Simulation summary

| Crystal | Case | Functional | Remark | Bond length F-Ga [Å] | Bond length F-Hf (to the adsorbate) [Å] |
|---|---|---|---|---|---|
| GaN(10-10), with one F on each top Ga and one H on each top N | surface F atom (bonded to Ga, and to Hf of the adsorbate; level with the adsorbate-free surface's top heavy atom) beside reacted HfCl4 (turned into Cl4FHf (with F from the slab, on F and Ga)), surface coverage 1.01 nm⁻² | r2SCAN+rVV10 | other products may be lower | 1.82 | 2.22 |